Simulation summary

Si0.5Ge0.5(100)(2×1) surface with one hydrogen atom bonded to each end of every dimer, surface Ge atom (bonded to H, Si and Ge, and to Si of the adsorbate; 0.1 Å above the adsorbate-free surface's top heavy atom) beside reacted SiCl2 (inserted into a surface Ge-Si bond), 0.82 nm⁻² coverage
functional: r2SCAN on r2SCAN+rVV10 geometries
remark: one random arrangement of the alloy; other products may be lower
Bader charge of Ge (ground state): 0.09 e
Bader charge of Ge (with the core hole, counting its charge): -0.42 e

diamond-cubic Ge (space group Fd-3m), In on Ge's site, at the measured lattice, charge -1, atom: Ge with 3 Ge at 2.43 Å and 1 In at 2.55 Å, 2.6 Å from the defect
functional: r2SCAN
Bader charge of Ge (ground state): -0.12 e
change in the Bader charge of Ge (from the perfect crystal): -0.12 e